{"formula": "hydroxylated monoclinic HfO2(-111), with 2.3 terminal OH and 2.3 bridging OH per nm²", "case": "Hf atom (in C9H16HfN2; bonded to 2 N and 6 C, and to 2 O of the surface) of the adsorbed product of the step O-Hf(C5H5)(NMe2)2* + O → O-Hf(C5H5)(NMe2)(NMeCH2)* + OH (earlier: HfCp(NMe2)3 binds at O-H and loses NMe2 as HNMe2), coverage 0.76 per nm²", "xc": "PBEsol ΔSCF on r2SCAN+rVV10 geometries", "remark": "not checked against measurements; the product may have lower forms; less sure for a transition metal in a compound", "Hf 4f7/2 binding energy shift with respect to Hf coordinated by 3 N and 5 C in gas-phase CpHf(NMe2)3 [eV]": 0.45}